Calculated properties

r2SCAN+U predicts that orthorhombic Sr2Fe2F10·H2O [Cmce] has an n-type DOS effective mass of 47 m₀, an effective conduction band density of states (300 K) of 8e+21 per cm³, a separation between the lowest conduction band and the next one of the same spin of 0.00 eV, an effective hole mass of 17 m₀, a density-of-states mass m_d* for holes of 11 m₀ and an effective density of states in the valence band at 300 K of 8.6e+20 per cm³.
DFT (r2SCAN) predicts that cubic PdInTe [F-43m] has an optical reflectivity R at 450 nm of 55 %, an optical reflectivity R at 550 nm of 53 %, an optical reflectivity R at 633 nm of 45 % and an optical reflectivity R at 650 nm of 43 %.
DFT (r2SCAN) predicts that Gd3ScO [Pm-3m] has an unscreened free-carrier plasma energy ħω_p of 2.46 eV, an energy of the lowest-lying plasmon of 12.55 eV, a LSPR quality factor −ε′/ε″ (λ = 633 nm) of 0.25, a total solar absorptance of an opaque surface of 44 %, a T_vis of a 10 nm film of 30 % and an average imaginary part of the interband relative permittivity (800–2500 nm) of 30.
DFT (r2SCAN) predicts that orthorhombic WMo2 [Fmmm] has an EFG tensor eigenvalue V_zz for W of -2.87 ×10²¹ V/m², a W quadrupolar asymmetry parameter η_Q of 0.98, an EFG tensor eigenvalue V_zz for Mo of -0.56 ×10²¹ V/m², a Mo quadrupolar asymmetry parameter η_Q of 0.84, a Mo NQCC (absolute value) of 0.300 MHz and a Mo NQR frequency ν_NQR (highest line) of 0.082 MHz.